DFT results

With transition-state theory on r2SCAN+rVV10, we obtain for the reaction [C2H3O2]* + Hf(NEtMe)4 → NEtMe* + [C2H3O2]Hf(NEtMe)3* (Hf(NEtMe)4 = tetrakis(ethylmethylamido)hafnium) at a full inhibitor layer of acetic acid (bound by AcOH → C2H3O2* + ½ H2; 7.6 per nm²), less one molecule per cell, on clean ruthenium (0001) surface (1.57 nm² periodic slab, gas held at 10 Pa) (remark: not checked against measurements; from a constrained structure, not a true saddle; with estimated vibrations) a log10 A (s⁻¹), reaction from the adsorbed state, 250 °C of 9.7 and a log10 k_fwd (k_fwd in s⁻¹, adsorbed reactant) at 250 °C of -15.8. With transition-state theory on r2SCAN+rVV10, we obtain for the reaction O-H* + Si3H8 → O-SiH2(SiH3)* + SiH4 on amorphous Al2O3 with 7.2 OH per 100 Å² of surface (1.11 nm² periodic slab, gas held at 10 Pa) (remark: this method missed its lab check on sticking probabilities; a higher saddle may lie on the way; includes a surface proton's move; one patch of a glass that a learned potential made; other bonds change too; the slab has a lower form; with estimated vibrations) a log10 A (s⁻¹), reaction from the adsorbed state, 250 °C of 11.6 and a log10 k_fwd (k_fwd in s⁻¹, adsorbed reactant) at 250 °C of 1.8. Calculations on the reaction EtOH → C2H5O* + H* (by C-H scission, with the H going to the surface's N; EtOH = ethanol) on bare TiN(100) (1.16 nm² cell, gas at 10 Pa) with transition-state theory on r2SCAN+rVV10 (remark: this method missed its lab check on sticking probabilities; with estimated vibrations) yield a log10 A (s⁻¹), reaction from the adsorbed state, 250 °C of 12.6 and a log10 k_fwd (k_fwd in s⁻¹, adsorbed reactant) at 250 °C of 2.2. Calculations on the reaction Hf(NMe2)4 → Hf(NMe2)3* + NMe2* (Hf(NMe2)4 = tetrakis(dimethylamido)hafnium) at a full inhibitor layer of benzaldehyde (bound by benzaldehyde → C7H5O* + ½ H2; 2.0 per nm²) on clean tungsten (110) surface (1.48 nm² periodic slab, gas held at 10 Pa) with transition-state theory on r2SCAN+rVV10 (remark: not checked against measurements; from a constrained structure, not a true saddle; the inhibitors move aside, over an unknown barrier; with estimated vibrations) yield a log10 A (s⁻¹), reaction from the adsorbed state, 250 °C of 12.8 and a log10 k_fwd (k_fwd in s⁻¹, adsorbed reactant) at 250 °C of 3.0. Calculations on the reaction [C4H7O]* + Mo(PhEt)2 → [C4H7O]Mo(PhEt)* + PhEt (Mo(PhEt)2 = bis(ethylbenzene)molybdenum) at a full inhibitor layer of butanal (bound by butanal → C4H7O* + ½ H2; 5.9 per nm²) on bare Mo(110) (1.54 nm² cell, gas at 10 Pa) with transition-state theory on r2SCAN+rVV10 (remark: not checked against measurements; a higher saddle may lie on the way; from a constrained structure, not a true saddle; the true top may be higher; with estimated vibrations) yield a log10 A (s⁻¹), reaction from the adsorbed state, 250 °C of 12.5 and a log10 k_fwd (k_fwd in s⁻¹, adsorbed reactant) at 250 °C of -18.9. Calculations on the reaction Ru(chd)(CO)3 → Ru(chd)(CO)2* + CO (Ru(chd)(CO)3 = tricarbonyl(1,3-cyclohexadiene)ruthenium) at a full inhibitor layer of bis(dimethylamino)dimethylsilane (bound by SiMe2(NMe2)2 + H* → SiC4H12N* + C2H7N; 0.7 per nm²) on methylated a-SiO2 representing SiOCH, with surface densities of 2.8 nm⁻² for Si-CH3 and 1.4 nm⁻² for OH (1.45 nm² periodic slab, gas held at 10 Pa) with transition-state theory on r2SCAN+rVV10 (remark: not checked against measurements; a spectator ligand has slipped on or left its metal; from a constrained structure, not a true saddle; one patch of a glass that a learned potential made; the constraint may raise the top; the slab may have a lower form; the true top may be higher; with estimated vibrations) yield a log10 A (s⁻¹), reaction from the adsorbed state, 250 °C of 12.7 and a log10 k_fwd (k_fwd in s⁻¹, adsorbed reactant) at 250 °C of -9.9. With transition-state theory on r2SCAN+rVV10, we obtain for the reaction N-H* + HfCp(NMe2)3 → N-Hf(C5H5)(NMe2)2* + HNMe2 (HfCp(NMe2)3 = (cyclopentadienyl)tris(dimethylamido)hafnium) at a full inhibitor layer of butyltrihydroxysilane (bound by Si(nBu)(OH)3 + NH2* → SiC4H11O3* + NH3; 3.4 per nm²), less one molecule per cell, on a-Si3N4 with an areal density of 4.3 per nm² for NH2 and 4.3 per nm² for NH (1.16 nm² periodic slab, gas held at 10 Pa) (remark: not checked against measurements; an unconfirmed saddle; its edge-sharing tetrahedra may be unusually reactive; one patch of a glass that a learned potential made; the reference layer relaxed to a lower form; the slab has a lower form; with estimated vibrations) a log10 A (s⁻¹), reaction from the adsorbed state, 250 °C of 11.0 and a log10 k_fwd (k_fwd in s⁻¹, adsorbed reactant) at 250 °C of -9.6. With transition-state theory on r2SCAN+rVV10, we obtain for the reaction [C6H5N]H* + Ru(EtCp)2 → [C6H5N]Ru(EtCp)* + EtCpH (Ru(EtCp)2 = bis(ethylcyclopentadienyl)ruthenium) at a full inhibitor layer of aniline (bound by aniline + OH* → C6H6N* + H2O; 2.3 per nm²), less one molecule per cell, on hydroxylated monoclinic ZrO2(-111), with 4.5 bridging OH per nm² (1.33 nm² cell, gas at 10 Pa) (remark: not checked against measurements; with estimated vibrations) a log10 A (s⁻¹), reaction from the adsorbed state, 250 °C of 12.5 and a log10 k_fwd (k_fwd in s⁻¹, adsorbed reactant) at 250 °C of -15.3. With transition-state theory on r2SCAN+rVV10, we obtain for the reaction [CH3O3S]* + Hf(NMe2)4 → NMe2* + [CH3O3S]Hf(NMe2)3* (Hf(NMe2)4 = tetrakis(dimethylamido)hafnium) at a full inhibitor layer of methanesulfonic acid (bound by MeSO3H + OH* → CH3SO3* + H2O; 4.2 per nm²), less one molecule per cell, on amorphous HfO2 with 6.7 OH per 100 Å² of surface (1.19 nm² periodic slab, gas held at 10 Pa) (remark: not checked against measurements; from a constrained structure, not a true saddle; one patch of a glass that a learned potential made; the reference layer relaxed to a lower form; with estimated vibrations) a log10 A (s⁻¹), reaction from the adsorbed state, 250 °C of 7.9 and a log10 k_fwd (k_fwd in s⁻¹, adsorbed reactant) at 250 °C of 0.6. Calculations on the reaction SiMe3(NMe2) → C5H14NSi* + H* (by C-H scission; SiMe3(NMe2) = (dimethylamino)trimethylsilane) on Ru(0001) surface covered by disordered RuO2 with 3.8 OH/nm² (Ru native-oxide model) (1.57 nm² periodic slab, gas held at 10 Pa) with transition-state theory on r2SCAN+rVV10 (remark: this method missed its lab check on sticking probabilities; includes a change of the surface's moments; includes a rearrangement of the surface; one patch of a glass that a learned potential made; with estimated vibrations) yield a log10 A (s⁻¹), reaction from the adsorbed state, 250 °C of 14.9 and a log10 k_fwd (k_fwd in s⁻¹, adsorbed reactant) at 250 °C of 2.1. With transition-state theory on r2SCAN+rVV10, we obtain for the reaction Si-H* + PH2(tBu) → Si-PH(tBu)* + H2 (PH2(tBu) = (tert-butyl)phosphine) on Si(100) (2×1) reconstructed surface with every dimer atom capped by one H (1.18 nm² periodic slab, gas held at 10 Pa) (remark: this method missed its lab check on sticking probabilities; with estimated vibrations) a log10 A (s⁻¹), reaction from the adsorbed state, 250 °C of 12.1 and a log10 k_fwd (k_fwd in s⁻¹, adsorbed reactant) at 250 °C of -5.0. With transition-state theory on r2SCAN+rVV10, we obtain for the reaction Hf(MeCp)2Me2 → Hf(MeCp)2Me* + Me* (Hf(MeCp)2Me2 = dimethylbis(methylcyclopentadienyl)hafnium) on amorphous WO3 surface bearing 4.1 OH groups per square nanometer, a model of the native oxide on W metal (1.46 nm² periodic slab, gas held at 10 Pa) (remark: this method missed its lab check on sticking probabilities; one patch of a glass that a learned potential made; with estimated vibrations) a log10 A (s⁻¹), reaction from the adsorbed state, 250 °C of 11.9 and a log10 k_fwd (k_fwd in s⁻¹, adsorbed reactant) at 250 °C of 4.5. Calculations on the reaction HfCl4 → HfCl3* + Cl* at a full inhibitor layer of ethanol (bound by EtOH → C2H5O* + H*; 5.1 per nm²) on bare C54-TiSi2(001) (1.57 nm² cell, gas at 10 Pa) with transition-state theory on r2SCAN+rVV10 (remark: not checked against measurements; from a constrained structure, not a true saddle; the inhibitors move aside, over an unknown barrier; the slab has a lower form; the top may be a constrained point on the way into the layer; with estimated vibrations) yield a log10 A (s⁻¹), reaction from the adsorbed state, 250 °C of 12.1 and a log10 k_fwd (k_fwd in s⁻¹, adsorbed reactant) at 250 °C of 6.9. With transition-state theory on r2SCAN+rVV10, we obtain for the reaction Hf(NMe2)4 → Hf(NMe2)3* + NMe2* (Hf(NMe2)4 = tetrakis(dimethylamido)hafnium) at a full inhibitor layer of iodoethane (bound by EtI → C2H5* + I*; 2.7 per nm²), less one molecule per cell, on clean copper (111) surface (1.48 nm² periodic slab, gas held at 10 Pa) (remark: not checked against measurements; the inhibitors move aside, over an unknown barrier; with estimated vibrations) a log10 A (s⁻¹), reaction from the adsorbed state, 250 °C of 9.9 and a log10 k_fwd (k_fwd in s⁻¹, adsorbed reactant) at 250 °C of -1.0.